1. a-Ru₅₄Al₃₆O₁₀, melt-quenched: DFT (PBEsol) (remark: its elements have begun to separate, so it may depend on the cell's size; a learned potential made the glass) minimum O–O nearest-neighbour separation 2.31 angstrom, shortest d(O–Al) 1.72 angstrom, shortest d(O–Ru) 2.16 angstrom, minimum Al–Al nearest-neighbour separation 2.51 angstrom, shortest d(Al–Ru) 2.35 angstrom, minimum Ru–Ru nearest-neighbour separation 2.32 angstrom